compound & symmetry & case & theory & substitutional energy [eV] \\
\hline
Ru5Ta2V & #55 & point defect Ti_{V}, 1 of 4 replaced & r²SCAN & -0.58 \\